## amorphous Al71B29 oxynitride with 23% N
r2SCAN+rVV10 results
remark: a learned potential made the glass
mass density: 2.860 g/cm3
Young's modulus: 150.681 GPa
average cation coordination number: 4.027
avg. bond length: 1.738 Å
formation energy: -2.559 eV atom⁻¹